First-principles data

At the Boltzmann equation in r2SCAN+rVV10 level, CuHg$_2$AlTe$_4$ [Pmn2$_1$, No. 31] shows a fraction of the phonon thermal conductivity carried by interband tunneling at 300 K (r2SCAN BTE) of 7.90 %, a κ$_L$,max/κ$_L$,min at 300 K (r2SCAN, BTE) of 1.66, a lattice contribution to the thermal conductivity along the least conducting axis at 300 K, calculated by solving the BTE with the r²SCAN functional of 0.83 W/m·K, a mean relative phonon linewidth at 300 K (BTE, r2SCAN) of 4.37 % and a directionally averaged lattice thermal conductivity κ$_L$ at 300 K from the r2SCAN phonon BTE of 1.07 W/m·K.
At the Boltzmann equation in r2SCAN level, Co2Si-type distrontium germanide shows a fraction of the phonon thermal conductivity carried by interband tunneling at 300 K (r2SCAN BTE) of 16.24 %, a κ$_L$,max/κ$_L$,min at 300 K (r2SCAN, BTE) of 1.08, a lattice contribution to the thermal conductivity along the least conducting axis at 300 K, calculated by solving the BTE with the r²SCAN functional of 1.17 W/m·K, a mean relative phonon linewidth at 300 K (BTE, r2SCAN) of 2.55 % and an average κ$_L$ (r2SCAN, 300 K) of 1.2 W/m·K.
According to Boltzmann equation in r2SCAN, ZnSb$_2$O$_6$ (zinc antimonate) [P4$_2$/mnm, No. 136] has a fraction of the phonon thermal conductivity carried by interband tunneling at 300 K (r2SCAN BTE) of 1.88 %, a κ$_L$,max/κ$_L$,min at 300 K (r2SCAN, BTE) of 1.05, a lattice contribution to the thermal conductivity along the least conducting axis at 300 K, calculated by solving the BTE with the r²SCAN functional of 18.92 W/m·K, a mean relative phonon linewidth at 300 K (BTE, r2SCAN) of 1.06 %, a directionally averaged lattice thermal conductivity κ$_L$ at 300 K from the r2SCAN phonon BTE of 19.26 W/m·K and a r²SCAN κ$_l$,avg at T = 300 K and grain size d = 20 nm of 5.94 W/m·K.
According to Boltzmann equation in r2SCAN+rVV10, TeSe$_5$ [C2, No. 5] has a fraction of the phonon thermal conductivity carried by interband tunneling at 300 K (r2SCAN BTE) of 6.26 %, a κ$_L$,max/κ$_L$,min at 300 K (r2SCAN, BTE) of 3.50, a lattice contribution to the thermal conductivity along the least conducting axis at 300 K, calculated by solving the BTE with the r²SCAN functional of 0.82 W/m·K, a mean relative phonon linewidth at 300 K (BTE, r2SCAN) of 2.59 % and a direction-averaged lattice thermal conductivity κ$_L$ at 300 K from dispersion-corrected r2SCAN of 1.55 W/m·K.
According to Boltzmann equation in r2SCAN+rVV10, MgHg2CdS4 [I-42m] has a fraction of the phonon thermal conductivity carried by interband tunneling at 300 K (r2SCAN BTE) of 13.57 %, a κ$_L$,max/κ$_L$,min at 300 K (r2SCAN, BTE) of 1.87, a lattice contribution to the thermal conductivity along the least conducting axis at 300 K, calculated by solving the BTE with the r²SCAN functional of 0.59 W/m·K, a mean relative phonon linewidth at 300 K (BTE, r2SCAN) of 3.78 % and a directionally averaged lattice thermal conductivity κ$_L$ at 300 K from the r2SCAN phonon BTE of 0.93 W/m·K.
At the Boltzmann equation in r2SCAN level, ordered CuAlSe$_{0.5}$S$_{1.5}$ [C2, No. 5] shows a fraction of the phonon thermal conductivity carried by interband tunneling at 300 K (r2SCAN BTE) of 1.90 %, a κ$_L$,max/κ$_L$,min at 300 K (r2SCAN, BTE) of 1.09, a lattice contribution to the thermal conductivity along the least conducting axis at 300 K, calculated by solving the BTE with the r²SCAN functional of 5.76 W/m·K, a mean relative phonon linewidth at 300 K (BTE, r2SCAN) of 2.47 % and a directionally averaged lattice thermal conductivity κ$_L$ at 300 K from the r2SCAN phonon BTE of 6.07 W/m·K.
At the Boltzmann equation in r2SCAN level, wolframite indium tantalate [P2/c, No. 13] shows a fraction of the phonon thermal conductivity carried by interband tunneling at 300 K (r2SCAN BTE) of 2.60 %, a κ$_L$,max/κ$_L$,min at 300 K (r2SCAN, BTE) of 1.68, a κ$_{lat}$ along the lowest-conductivity axis (T = 300 K, r²SCAN) of 9.50 W/m·K, a mean relative phonon linewidth at 300 K (BTE, r2SCAN) of 1.42 % and a directionally averaged lattice thermal conductivity κ$_L$ at 300 K from the r2SCAN phonon BTE of 12.76 W/m·K.
At the Boltzmann equation in r2SCAN level, LiTaO$_2$ [P6$_3$/mmc, No. 194] shows a fraction of the phonon thermal conductivity carried by interband tunneling at 300 K (r2SCAN BTE) of 0.38 %, a κ$_L$,max/κ$_L$,min at 300 K (r2SCAN, BTE) of 4.50, a lattice contribution to the thermal conductivity along the least conducting axis at 300 K, calculated by solving the BTE with the r²SCAN functional of 8.01 W/m·K, a mean relative phonon linewidth at 300 K (BTE, r2SCAN) of 1.58 % and an average κ$_L$ (r2SCAN, 300 K) of 26.7 W/m·K.
At the Boltzmann equation in r2SCAN level, CaMg(PO$_4$)F [C2/c, No. 15] shows a fraction of the phonon thermal conductivity carried by interband tunneling at 300 K (r2SCAN BTE) of 32.34 %, a κ$_L$,max/κ$_L$,min at 300 K (r2SCAN, BTE) of 1.15, a lattice contribution to the thermal conductivity along the least conducting axis at 300 K, calculated by solving the BTE with the r²SCAN functional of 1.85 W/m·K, a mean relative phonon linewidth at 300 K (BTE, r2SCAN) of 7.72 % and an average κ$_L$ (r2SCAN, 300 K) of 2.02 W/m·K.
At the Boltzmann equation in r2SCAN level, delafossite copper scandium oxide [R-3m, No. 166] shows a fraction of the phonon thermal conductivity carried by interband tunneling at 300 K (r2SCAN BTE) of 0.67 %, a κ$_L$,max/κ$_L$,min at 300 K (r2SCAN, BTE) of 1.50, a lattice contribution to the thermal conductivity along the least conducting axis at 300 K, calculated by solving the BTE with the r²SCAN functional of 19.24 W/m·K, a mean relative phonon linewidth at 300 K (BTE, r2SCAN) of 1.62 % and an average κ$_L$ (r2SCAN, 300 K) of 22.4 W/m·K.
At the Boltzmann equation in r2SCAN level, ordered Mg$_{0.4}$Cd$_{0.2}$Zn$_{0.4}$Se [Imm2, No. 44] shows a fraction of the phonon thermal conductivity carried by interband tunneling at 300 K (r2SCAN BTE) of 2.00 %, a κ$_L$,max/κ$_L$,min at 300 K (r2SCAN, BTE) of 1.59, a lattice contribution to the thermal conductivity along the least conducting axis at 300 K, calculated by solving the BTE with the r²SCAN functional of 5.21 W/m·K, a mean relative phonon linewidth at 300 K (BTE, r2SCAN) of 1.10 % and an average κ$_L$ (r2SCAN, 300 K) of 6.8 W/m·K.
At the Boltzmann equation in r2SCAN level, Cu$_2$ZnSiTe$_2$Se$_2$ [C2, No. 5] shows a fraction of the phonon thermal conductivity carried by interband tunneling at 300 K (r2SCAN BTE) of 1.44 %, a κ$_L$,max/κ$_L$,min at 300 K (r2SCAN, BTE) of 1.17, a lattice contribution to the thermal conductivity along the least conducting axis at 300 K, calculated by solving the BTE with the r²SCAN functional of 5.21 W/m·K, a mean relative phonon linewidth at 300 K (BTE, r2SCAN) of 1.67 % and an average κ$_L$ (r2SCAN, 300 K) of 5.75 W/m·K.
At the Boltzmann equation in r2SCAN level, CuIn2PS2 [I-4m2] shows a fraction of the phonon thermal conductivity carried by interband tunneling at 300 K (r2SCAN BTE) of 1.19 %, a κ$_L$,max/κ$_L$,min at 300 K (r2SCAN, BTE) of 1.32, a lattice contribution to the thermal conductivity along the least conducting axis at 300 K, calculated by solving the BTE with the r²SCAN functional of 6.58 W/m·K, a mean fractional phonon linewidth ⟨Γ/ω⟩ at T = 300 K from r²SCAN of 1.9 % and an average κ$_L$ (r2SCAN, 300 K) of 7.99 W/m·K.
At the Boltzmann equation in r2SCAN level, PdGeF6 [R-3] shows a fraction of the phonon thermal conductivity carried by interband tunneling at 300 K (r2SCAN BTE) of 3.37 % and a mean relative phonon linewidth at 300 K (BTE, r2SCAN) of 2.35 %.
According to Boltzmann equation in r2SCAN+rVV10, Ga4Sb3P [I-42m] has a fraction of the phonon thermal conductivity carried by interband tunneling at 300 K (r2SCAN BTE) of 0.00 %, a κ$_L$,max/κ$_L$,min at 300 K (r2SCAN, BTE) of 1.19, a lattice contribution to the thermal conductivity along the least conducting axis at 300 K, calculated by solving the BTE with the r²SCAN functional of 17.64 W/m·K, a mean relative phonon linewidth at 300 K (BTE, r2SCAN) of 0.40 % and a direction-averaged lattice thermal conductivity κ$_L$ at 300 K from dispersion-corrected r2SCAN of 19.9 W/m·K.
According to Boltzmann equation in r2SCAN, Rb$_3$AlO$_3$ [C2/m, No. 12] has a fraction of the phonon thermal conductivity carried by interband tunneling at 300 K (r2SCAN BTE) of 25.00 %, a maximum-to-minimum directional phonon thermal conductivity ratio at 300 K from the r²SCAN functional of 1.69, a κ$_{lat}$ along the lowest-conductivity axis (T = 300 K, r²SCAN) of 0.82 W/m·K, a mean fractional phonon linewidth ⟨Γ/ω⟩ at T = 300 K from r²SCAN of 6.0 % and a directionally averaged lattice thermal conductivity κ$_L$ at 300 K from the r2SCAN phonon BTE of 1.04 W/m·K.
According to Boltzmann equation in r2SCAN, clinopyroxene magnesium metagermanate [C2/c, No. 15] has a fraction of the phonon thermal conductivity carried by interband tunneling at 300 K (r2SCAN BTE) of 3.92 %, a κ$_L$,max/κ$_L$,min at 300 K (r2SCAN, BTE) of 1.83, a κ$_{lat}$ along the lowest-conductivity axis (T = 300 K, r²SCAN) of 9.86 W/m·K, a mean relative phonon linewidth at 300 K (BTE, r2SCAN) of 1.12 % and a directionally averaged lattice thermal conductivity κ$_L$ at 300 K from the r2SCAN phonon BTE of 12.72 W/m·K.
At the Boltzmann equation in r2SCAN level, CuAuS [Cmcm, No. 63] shows a fraction of the phonon thermal conductivity carried by interband tunneling at 300 K (r2SCAN BTE) of 3.04 %, a κ$_L$,max/κ$_L$,min at 300 K (r2SCAN, BTE) of 2.59, a lattice contribution to the thermal conductivity along the least conducting axis at 300 K, calculated by solving the BTE with the r²SCAN functional of 1.64 W/m·K, a mean relative phonon linewidth at 300 K (BTE, r2SCAN) of 3.26 % and a directionally averaged lattice thermal conductivity κ$_L$ at 300 K from the r2SCAN phonon BTE of 2.99 W/m·K.
According to Boltzmann equation in r2SCAN, ordered MgSn$_{0.5}$Ge$_{0.5}$N$_2$ [Pmn2$_1$, No. 31] has a fraction of the phonon thermal conductivity carried by interband tunneling at 300 K (r2SCAN BTE) of 0.33 %, a κ$_L$,max/κ$_L$,min at 300 K (r2SCAN, BTE) of 1.40, a lattice contribution to the thermal conductivity along the least conducting axis at 300 K, calculated by solving the BTE with the r²SCAN functional of 42.19 W/m·K, a mean relative phonon linewidth at 300 K (BTE, r2SCAN) of 0.39 % and an average κ$_L$ (r2SCAN, 300 K) of 52.0 W/m·K.
At the Boltzmann equation in r2SCAN+rVV10 level, GeSi$_2$Se$_6$ [C2/c, No. 15] shows a fraction of the phonon thermal conductivity carried by interband tunneling at 300 K (r2SCAN BTE) of 7.69 %, a κ$_L$,max/κ$_L$,min at 300 K (r2SCAN, BTE) of 1.36, a lattice contribution to the thermal conductivity along the least conducting axis at 300 K, calculated by solving the BTE with the r²SCAN functional of 1.56 W/m·K, a mean relative phonon linewidth at 300 K (BTE, r2SCAN) of 1.47 % and a directionally averaged lattice thermal conductivity κ$_L$ at 300 K from the r2SCAN phonon BTE of 1.79 W/m·K.
At the Boltzmann equation in r2SCAN+rVV10 level, BeCdGe2P4 [I-4] shows a fraction of the phonon thermal conductivity carried by interband tunneling at 300 K (r2SCAN BTE) of 0.27 %, a κ$_L$,max/κ$_L$,min at 300 K (r2SCAN, BTE) of 1.22, a lattice contribution to the thermal conductivity along the least conducting axis at 300 K, calculated by solving the BTE with the r²SCAN functional of 17.73 W/m·K, a mean relative phonon linewidth at 300 K (BTE, r2SCAN) of 0.47 % and a directionally averaged lattice thermal conductivity κ$_L$ at 300 K from the r2SCAN phonon BTE of 20.36 W/m·K.
At the Boltzmann equation in r2SCAN level, Mg2Ge3O8 [C2/m] shows a fraction of the phonon thermal conductivity carried by interband tunneling at 300 K (r2SCAN BTE) of 2.52 %, a κ$_L$,max/κ$_L$,min at 300 K (r2SCAN, BTE) of 1.73, a lattice contribution to the thermal conductivity along the least conducting axis at 300 K, calculated by solving the BTE with the r²SCAN functional of 14.25 W/m·K, a mean fractional phonon linewidth ⟨Γ/ω⟩ at T = 300 K from r²SCAN of 1.4 % and an average κ$_L$ (r2SCAN, 300 K) of 19.14 W/m·K.
According to Boltzmann equation in r2SCAN, LiNbN$_2$ [Pnma, No. 62] has a fraction of the phonon thermal conductivity carried by interband tunneling at 300 K (r2SCAN BTE) of 4.38 %, a κ$_L$,max/κ$_L$,min at 300 K (r2SCAN, BTE) of 2.38, a κ$_{lat}$ along the lowest-conductivity axis (T = 300 K, r²SCAN) of 5.78 W/m·K, a mean relative phonon linewidth at 300 K (BTE, r2SCAN) of 2.16 % and a directionally averaged lattice thermal conductivity κ$_L$ at 300 K from the r2SCAN phonon BTE of 8.86 W/m·K.
At the Boltzmann equation in r2SCAN level, Na$_3$AlP$_2$ [Ibam, No. 72] shows a fraction of the phonon thermal conductivity carried by interband tunneling at 300 K (r2SCAN BTE) of 21.17 %, a κ$_L$,max/κ$_L$,min at 300 K (r2SCAN, BTE) of 1.47, a lattice contribution to the thermal conductivity along the least conducting axis at 300 K, calculated by solving the BTE with the r²SCAN functional of 1.34 W/m·K, a mean relative phonon linewidth at 300 K (BTE, r2SCAN) of 4.78 % and a directionally averaged lattice thermal conductivity κ$_L$ at 300 K from the r2SCAN phonon BTE of 1.58 W/m·K.